Computed values

We ran DFT (r2SCAN) on an As_Al center in aluminium nitride (AlN) (charge +2) (remark: such values missed their lab check, which had only other elements) and found that its initial-state chemical shift of the Al 2p binding energy with respect to the defect-free host, averaged over 10 atoms located 3.1 Å from the center of the defect is 1.12 eV and its initial-state chemical shift of the Al 2p binding energy with respect to the defect-free host, averaged over 2 atoms located 3.2 Å from the center of the defect is 1.15 eV. We ran DFT (r2SCAN) on interstitial Pt in α-Al2O3 (space group R-3c) (charge 0) (remark: such values missed their lab check, which had only other elements) and found that its initial-state Al 2p BE shift vs. pristine bulk (one atom, 3.4 Å from defect center) is -0.36 eV, its initial-state Al 2p BE shift vs. pristine bulk (one atom, 4.4 Å from defect center) is -0.43 eV and its initial-state Al 2p BE shift vs. pristine bulk (one atom, 4.6 Å from defect center) is 0.33 eV.